Simulation summary

With DFT (PBE), we obtain for Heusler LiNi2Sn a magnetization M of 0.00 Bohr magnetons per atom.